Computed values

Task: estimate the r2SCAN's bands with HSE06's correction to the gap (with spin-orbit coupling) result for ZnAlAsSe (space group R3m) (temperature: 300, carriers: electrons, doping: 19).
Answer: calculated band gap with SOC 2.27 eV